* Co$_3$NbRu$_3$Ta (P4mm, #99): optB88-vdW calculated energy gap 0.00 eV